1. amorphous In-Zn oxide (In:Zn = 1:1), O atom (bonded to 3 In at 2.03 to 2.17 Å), defect-free, quenched sample 1: r2SCAN with semicore states (remark: such values missed their lab check; a learned potential made the glass) C_Q(¹⁷O) 6.14 MHz
2. the asymmetric 77° grain boundary (3 -1 0)/(1 1 0) in δ-Ni2Si: r2SCAN (remark: may depend on the cell's size) largest-hole radius (distance to nearest atomic nucleus) 1.92 Å